crystal  symmetry  system  method  remark  calculated E_g [eV]  expt.
LiTlHgTe2  No. 12  -  r2SCAN  -  0.9  -
MnRhCoZn  F-43m  -  PBEsol  -  0.0  -
Sn2HgO2Cl2  C2/m  -  HSE06  -  2.8  -
ErSF  P4/nmm  -  HSE06  not the ground state  0.0  -
Sb2Te3  Fdd2  (110) surface, 9.5 Å film  PBEsol  -  0.5  bulk Sb2Te3 (tetradymite, R-3m): band gap 0.3 eV (298 K)
Hf3ZrCo2  No. 26  (110) slab, d_slab = 7.6 Å  HISS  -  0.0  -
ZrCoPt2  -  (100) film, t_film ≈ 8 Å, surface ∥ parent {110}_tet, Ni replacing the outermost Co  r2SCAN  -  0.0  -
Ga5N2P2As  Imm2  (100) surface, 3.6 Å film  HSE06  -  1.3  -